HSE06 run on AgPtRhO4 (P2/m), temperature: 300 finished: HSE06 lattice thermal conductivity κ_lat in the c direction at 300 K from the phonon Boltzmann equation = 23.64 W/m·K
HSE06 run on calcite-type GaBO3 (R-3c), temperature: 300 finished: HSE06 lattice thermal conductivity κ_lat in the c direction at 300 K from the phonon Boltzmann equation = 15.86 W/m·K
HSE06 run on LaAcAl2O6 (P4/mmm), temperature: 300 finished: HSE06 lattice thermal conductivity κ_lat in the c direction at 300 K from the phonon Boltzmann equation = 11.01 W/m·K
HSE06 run on Ag2AuIrS4 (Pbam), temperature: 300 finished: HSE06 lattice thermal conductivity κ_lat in the c direction at 300 K from the phonon Boltzmann equation = 17.13 W/m·K